{"formula": "gaseous MoF5(NH2)", "case": "name: amidopentafluoromolybdenum", "xc": "r2SCAN-D4//ωB97X-D3(BJ)", "remark": "not checked against measurements", "vertical ionization energy [eV]": 11.35, "adiabatic ionization energy [eV]": 10.12, "vertical electron affinity [eV]": 2.30, "adiabatic electron affinity [eV]": 3.15, "anion vertical detachment energy [eV]": 3.43}
{"formula": "gaseous SiN", "case": "name: silicon mononitride", "xc": "PBE0-D3(BJ)//ωB97X-D3(BJ)", "remark": "not checked against measurements", "vertical ionization energy [eV]": 10.18, "vertical electron affinity [eV]": 2.80, "anion vertical detachment energy [eV]": 2.78}
{"formula": "gaseous Se(iPr)", "case": "name: isopropylselenium", "xc": "r2SCAN-D4//ωB97X-D3(BJ)", "remark": "not checked against measurements", "vertical ionization energy [eV]": 8.52, "adiabatic ionization energy [eV]": 8.46, "vertical electron affinity [eV]": 1.76, "adiabatic electron affinity [eV]": 1.82, "anion vertical detachment energy [eV]": 1.85}
{"formula": "gaseous Si(allyl)Me3", "case": "name: (allyl)trimethylsilane", "xc": "ωB97M-V//ωB97X-D3(BJ)", "remark": "not checked against measurements", "vertical ionization energy [eV]": 8.88, "adiabatic ionization energy [eV]": 8.18}
{"formula": "gaseous FeO", "case": "name: iron monoxide", "xc": "B2GP-PLYP-D3(BJ)//ωB97X-D3(BJ)", "remark": "the double hybrid and the other functionals disagree", "vertical ionization energy [eV]": 7.88}
{"formula": "gaseous AlH2(OH2)", "case": "name: aquadihydridoaluminium", "xc": "PBE0-D3(BJ)//ωB97X-D3(BJ)", "remark": "not checked against measurements", "vertical ionization energy [eV]": 6.82, "adiabatic ionization energy [eV]": 5.71, "adiabatic electron affinity (the anion is in loosely held pieces) [eV]": 0.88, "anion vertical detachment energy (the anion is in loosely held pieces) [eV]": 1.80}
{"formula": "gaseous Ir(OMe)2", "case": "name: dimethoxoiridium", "xc": "r2SCAN-D4//ωB97X-D3(BJ)", "remark": "not checked against measurements; a ground state's spin is unsure", "vertical ionization energy [eV]": 7.93, "adiabatic ionization energy [eV]": 7.24, "vertical electron affinity [eV]": 0.98, "adiabatic electron affinity [eV]": 1.57}
{"formula": "gaseous AlH(OSiH3)", "case": "name: hydrido(siloxo)aluminium", "xc": "PBE0-D3(BJ)//ωB97X-D3(BJ)", "remark": "not checked against measurements", "vertical ionization energy [eV]": 8.00, "adiabatic ionization energy [eV]": 7.10, "vertical electron affinity [eV]": 0.85, "adiabatic electron affinity [eV]": 1.25, "anion vertical detachment energy [eV]": 1.74}
{"formula": "gaseous MoO2Cl(OMe)", "case": "name: chloro(methoxo)dioxomolybdenum", "xc": "r2SCAN-D4//ωB97X-D3(BJ)", "remark": "not checked against measurements", "vertical ionization energy [eV]": 10.89, "adiabatic ionization energy [eV]": 10.56, "vertical electron affinity [eV]": 0.69, "adiabatic electron affinity [eV]": 1.72, "anion vertical detachment energy [eV]": 2.37}
{"formula": "gaseous TaO2I", "case": "name: iododioxotantalum", "xc": "ωB97M-V//ωB97X-D3(BJ)", "remark": "not checked against measurements", "vertical ionization energy [eV]": 10.20, "adiabatic ionization energy [eV]": 9.81, "adiabatic electron affinity [eV]": 2.82}
{"formula": "gaseous Nb(NtBu)Br3", "case": "name: tribromo(tert-butylimido)niobium", "xc": "r2SCAN-D4//ωB97X-D3(BJ)", "remark": "not checked against measurements", "vertical ionization energy [eV]": 9.13, "adiabatic ionization energy [eV]": 8.79, "vertical electron affinity [eV]": 1.16, "adiabatic electron affinity [eV]": 1.70, "anion vertical detachment energy [eV]": 2.01}
{"formula": "gaseous AsHBr", "case": "name: bromohydridoarsenic", "xc": "B2GP-PLYP-D3(BJ)//ωB97X-D3(BJ)", "remark": "not checked against measurements", "vertical ionization energy [eV]": 8.78, "adiabatic ionization energy [eV]": 8.72, "vertical electron affinity [eV]": 1.39, "adiabatic electron affinity [eV]": 1.54, "anion vertical detachment energy [eV]": 1.60}
{"formula": "gaseous CFBr2I", "case": "name: dibromofluoroiodomethane", "xc": "r2SCAN-D4//ωB97X-D3(BJ)", "remark": "this method's mean absolute error is over its lab check's limit", "vertical ionization energy [eV]": 9.41}
{"formula": "gaseous Cu(acac)(OH2)", "case": "name: (acetylacetonato)(aqua)copper", "xc": "r2SCAN-D4//ωB97X-D3(BJ)", "remark": "not checked against measurements; the double hybrid and the other functionals disagree", "vertical ionization energy [eV]": 6.93}
{"formula": "gaseous Mo(CO)5(N2)", "case": "name: pentacarbonyl(dinitrogen)molybdenum", "xc": "PBE0-D3(BJ)//ωB97X-D3(BJ)", "vertical ionization energy [eV]": 8.45}
{"formula": "gaseous CuCp(PF3)", "case": "name: (cyclopentadienyl)(trifluorophosphine)copper", "xc": "r2SCAN-D4//ωB97X-D3(BJ)", "remark": "not checked against measurements", "vertical ionization energy [eV]": 8.05, "adiabatic ionization energy [eV]": 7.84, "adiabatic electron affinity [eV]": 0.29, "anion vertical detachment energy [eV]": 2.80}
{"formula": "gaseous Zr(NH2)3(NMe2)", "case": "name: triamido(dimethylamido)zirconium", "xc": "B2GP-PLYP-D3(BJ)//ωB97X-D3(BJ)", "remark": "not checked against measurements", "vertical ionization energy [eV]": 8.03, "adiabatic ionization energy [eV]": 7.11}
{"formula": "gaseous WO2F2", "case": "name: difluorodioxotungsten", "xc": "r2SCAN-D4//ωB97X-D3(BJ)", "remark": "not checked against measurements", "vertical ionization energy [eV]": 11.95, "adiabatic ionization energy [eV]": 11.67, "vertical electron affinity [eV]": 0.44, "adiabatic electron affinity [eV]": 1.55, "anion vertical detachment energy [eV]": 2.59}
{"formula": "gaseous AlH2(OMe)", "case": "name: dihydrido(methoxo)aluminium", "xc": "ωB97M-V//ωB97X-D3(BJ)", "remark": "not checked against measurements", "vertical ionization energy [eV]": 10.58, "adiabatic ionization energy [eV]": 9.79, "adiabatic electron affinity [eV]": 0.01, "anion vertical detachment energy [eV]": 0.76}
{"formula": "gaseous YI2", "case": "name: yttrium diiodide", "xc": "r2SCAN-D4//ωB97X-D3(BJ)", "remark": "not checked against measurements", "vertical ionization energy [eV]": 6.44, "adiabatic ionization energy [eV]": 6.37, "adiabatic electron affinity [eV]": 1.41}
{"formula": "gaseous BCl(OiPr)", "case": "name: chloro(isopropoxo)boron", "xc": "ωB97M-V//ωB97X-D3(BJ)", "remark": "not checked against measurements", "vertical ionization energy [eV]": 7.99, "adiabatic ionization energy [eV]": 6.13, "vertical electron affinity [eV]": 0.45, "adiabatic electron affinity (the anion is in loosely held pieces) [eV]": 1.32, "anion vertical detachment energy (the anion is in loosely held pieces) [eV]": 4.39}
{"formula": "gaseous SiBr(OMe)3", "case": "name: bromotrimethoxysilane", "xc": "ωB97M-V//ωB97X-D3(BJ)", "remark": "not checked against measurements", "vertical ionization energy [eV]": 10.53, "adiabatic ionization energy [eV]": 9.83}
{"formula": "gaseous SiF2(NMe2)", "case": "name: (dimethylamido)difluorosilicon", "xc": "B2GP-PLYP-D3(BJ)//ωB97X-D3(BJ)", "remark": "not checked against measurements", "vertical ionization energy [eV]": 8.19, "adiabatic ionization energy [eV]": 7.05, "vertical electron affinity [eV]": 0.79, "adiabatic electron affinity [eV]": 1.66, "anion vertical detachment energy [eV]": 2.57}
{"formula": "gaseous Si(NMe2)(OH)", "case": "name: (dimethylamido)(hydroxo)silicon", "xc": "r2SCAN-D4//ωB97X-D3(BJ)", "remark": "not checked against measurements", "vertical ionization energy [eV]": 8.44, "adiabatic ionization energy [eV]": 7.99}